1. trigonal GaAl2P2As (P3m1): HSE06 theoretical smallest valence-to-conduction band gap at the same k-point 2.224 eV, directional harmonic mean hole mass ⟨1/m_h*⟩⁻¹ 0.281 m0
2. trigonal Ge3Cl4Br2 (P-3m1): GLLB-SC theoretical smallest valence-to-conduction band gap at the same k-point 4.052 eV
3. C2F4 (P21/c), at 6 GPa: DD-PBE0 theoretical smallest valence-to-conduction band gap at the same k-point 9.669 eV
4. rhombohedral Tl6WO12 (R-3), +4.5% shear strain between [11-20] and [0001]: HSE06 theoretical smallest valence-to-conduction band gap at the same k-point 1.377 eV, median photon energy hν for optical transitions 5.778 eV